Computed values

single Ti interstitial in amorphous SiOₓ, x = 1.5, average of the lowest-energy sites of the cells by r2SCAN+rVV10 on r2SCAN geometries (remark: not checked against measurements; the glass is a bond-switching model; inside a band) -> transition level above valence band (+3/+2) -1.29 eV
3R-molybdenum disulphide, Rh at the Mo position by DFT-HSE06 (remark: less sure for a partly filled d or f shell) -> transition level above valence band (+1/0) 0.29 eV, transition level below conduction band (+1/0) 1.01 eV, transition level above valence band (0/-1) 0.60 eV, transition level below conduction band (0/-1) 0.70 eV
hexagonal germania, H-Al pair (H(i)–Al(Ge)), lowest formation energy configuration for each q by DFT-HSE06 (remark: not checked against measurements) -> transition level above valence band (+1/0) 0.60 eV, pressure coefficient of the transition level's height above the valence band (+1/0) 24 meV/GPa, pressure coefficient of the transition level's depth below the conduction band (+1/0) 32 meV/GPa
hexagonal lanthana (space group P-3m1), O-Ge pair (O(i)–Ge(La)), lowest formation energy configuration for each q by DFT-r2SCAN (remark: the pair may not be bound; not checked against measurements) -> transition level above valence band (+2/+1) 0.13 eV, pressure coefficient of the transition level's height above the valence band (+2/+1) -51 meV/GPa, pressure coefficient of the transition level's depth below the conduction band (+2/+1) 53 meV/GPa
HZO (space group Pc), N-La pair (N(O)–La(Hf)), ordered alloy, lowest-energy configuration for each charge state by DFT-HSE06 (remark: the pair may not be bound; its two charges lie on unlike sites or axes; not checked against measurements) -> transition level above valence band (0/-2) 2.33 eV, pressure coefficient of the transition level's height above the valence band (0/-2) 12 meV/GPa, pressure coefficient of the transition level's depth below the conduction band (0/-2) -1 meV/GPa
4H-SiC (space group P63mc), F on C's site next to interstitial F, on the quasi-cubic site of C, net spin 0 μB at charge +2 and 1 μB at charge +1 by DFT-HSE06 -> transition level above valence band (+2/+1) 2.29 eV, transition level below conduction band (+2/+1) 0.85 eV
B-tantala, B at the O position, 8f position, CN = 2 (Ta), average neighbour distance 1.92 Å by r2SCAN with HSE06 band edges (remark: an unsure finite-size correction; the host's gap is unsure) -> transition level above valence band (+5/+3) 3.46 eV, transition level below conduction band (+5/+3) 1.29 eV
magnesia (space group Fm-3m), P at the O position by DD-RSH-CAM (remark: an unsure finite-size correction; the carriers may be the host's own; a charge may not be stable; the host's gap may be too wide; this method missed its lab check) -> transition level above valence band (+7/+5) 1.47 eV, transition level below conduction band (+7/+5) 7.05 eV
anatase titania, Al at the Ti position, net spin moment: 1 μB for charge 0, 0 μB for charge -1 by DFT-r2SCAN (remark: the same atoms are lower as another defect; the host itself traps this carrier about as well; this method missed its lab check) -> transition level above valence band (0/-1) 0.11 eV, transition level below conduction band (0/-1) 2.42 eV
quartz (silicon dioxide) (space group P3221), H-Ge pair (H(i)–Ge(Si)), lowest formation energy configuration for each q by DFT-HSE06 (remark: not checked against measurements) -> transition level above valence band (+1/-1) 4.62 eV, pressure coefficient of the transition level's height above the valence band (+1/-1) 116 meV/GPa, pressure coefficient of the transition level's depth below the conduction band (+1/-1) -11 meV/GPa
F on Se's site in free-standing monolayer WSe2 (2H) under 2% biaxial tension by dielectric-dependent range-separated hybrid r2SCAN (remark: such values missed their lab check) -> transition level above valence band (+1/0) 1.08 eV, transition level below conduction band (+1/0) 1.21 eV, transition level relative to the vacuum level (+1/0) -4.77 eV
2H-aluminum nitride, vacancy-Si pair (Va(N)–Si(Al)), net spin moment: 0 μB for charge -2, 1 μB for charge -3 by DFT-HSE06 (remark: one charge is never the lowest (negative U)) -> transition level above valence band (-2/-3) 5.13 eV, transition level below conduction band (-2/-3) 0.46 eV
c-boron phosphide, Bi at the B position by G0W0 from r2SCAN + r2SCAN relaxation energies (remark: spin-orbit coupling matters here, and is left out; an unsure finite-size correction; not converged with the cell's size; not checked against measurements) -> transition level above valence band (+2/+1) 0.83 eV
luzonite-type Ga3AlAs4, Ag at the Al position, alloy with an ordered atomic arrangement by DFT-HSE06 (remark: less sure for a partly filled d or f shell) -> transition level above valence band (0/-1) 0.41 eV, transition level below conduction band (0/-1) 1.26 eV, transition level above valence band (-1/-2) 0.77 eV, transition level below conduction band (-1/-2) 0.90 eV
substitutional Mn on the Zr site in freestanding 1T-ZrSe2 monolayer by DFT-HSE06 (remark: the defect holds the carrier little better than the perfect sheet does; such values missed their lab check) -> transition level above valence band (+2/0) -0.37 eV, transition level below conduction band (+2/0) 1.57 eV, transition level relative to the vacuum level (+2/0) -6.55 eV
zinc-blende SiGe (space group F-43m), vacancy-P pair (Va(Si)–P(Ge)), chemically ordered alloy, total spin moment of 2 μ_B in the -1 charge state and 1 μ_B in the -2 charge state by DFT-r2SCAN (remark: the spin is unsure; this method missed its lab check) -> transition level above valence band (-1/-2) 0.65 eV, transition level below conduction band (-1/-2) 0.12 eV
cubic scandia (space group Ia-3), Zr at the Sc position, scandium site having 6 oxygen neighbours, mean distance 2.12 Å, excess of spin-up over spin-down worth 0 μB at charge +1 and 1 μB at charge 0 by DD-r2SCAN (remark: one charge is never the lowest (negative U)) -> transition level above valence band (+1/0) 5.80 eV, transition level below conduction band (+1/0) 0.91 eV
zinc-blende GaP (space group F-43m), Pd on Ga's site, in its lowest form at each charge by DFT-HSE06 (remark: the spin is unsure; not checked against measurements) -> transition level above valence band (0/-1) 0.82 eV, pressure coefficient of the transition level's height above the valence band (0/-1) -4 meV/GPa, pressure coefficient of the transition level's depth below the conduction band (0/-1) -16 meV/GPa
zircon-type hafnium orthosilicate, interstitial Fe atom by r2SCAN with HSE06 band edges (remark: a lower state may be missing; less sure for a partly filled d or f shell; a charge may not be stable; an unsure finite-size correction; the carriers may be the host's own; the host's gap may be too narrow) -> transition level above valence band (+4/+3) 0.30 eV, transition level below conduction band (+4/+3) 6.95 eV
substitutional Pt on the S site in freestanding 1T-HfS2 monolayer by dielectric-dependent range-separated hybrid r2SCAN (remark: the same atoms are lower as another defect; no stable state was found at the charge between them; an unsure charge correction; such values missed their lab check) -> transition level above valence band (+2/0) 0.50 eV, transition level below conduction band (+2/0) 2.56 eV, transition level relative to the vacuum level (+2/0) -7.00 eV
diamond cubic silicon (space group Fd-3m), In-Al pair (In(Si)–Al(Si)), net spin moment: 0 μB for charge 0, 1 μB for charge -1 by HISS (remark: this method missed its lab check) -> transition level above valence band (0/-1) 0.78 eV, transition level below conduction band (0/-1) 0.64 eV
ScAl7N8 (space group Cm), Pb on Sc's site, an ordered alloy by r2SCAN with HSE06 band edges (remark: spin-orbit coupling matters here, and is left out; a charge may not be stable; the host's gap may be too narrow; this method missed its lab check) -> transition level above valence band (+1/0) 3.70 eV, transition level below conduction band (+1/0) 1.65 eV, transition level above valence band (0/-1) 3.89 eV, transition level below conduction band (0/-1) 1.45 eV
MgZn3Se4 (space group P-43m), C at the Zn position, alloy with an ordered atomic arrangement by DD-RSH-CAM (remark: a charge may not be stable) -> transition level above valence band (+1/0) 2.06 eV, transition level below conduction band (+1/0) 1.32 eV, transition level above valence band (0/-1) 2.24 eV, transition level below conduction band (0/-1) 1.13 eV
Al7BN8 (space group Cm), interstitial Ni atom, alloy with an ordered atomic arrangement by DD-RSH-CAM (remark: a lower state may be missing; less sure for a partly filled d or f shell; this method missed its lab check) -> transition level above valence band (+2/+1) 1.93 eV, transition level below conduction band (+2/+1) 3.96 eV, transition level above valence band (+1/0) 3.83 eV, transition level below conduction band (+1/0) 2.07 eV